DFT results

PBE with spin-orbit coupling, by independent particles and with the shift to HSE06's gap, where absorption reaches 1 per μm run on LiCu2I3 [Imm2], gap: HSE06, wavelength: 589, thickness: 500 finished: photon energy at which the absorption coefficient reaches 1 μm⁻¹ with spin-orbit coupling = 3.23 eV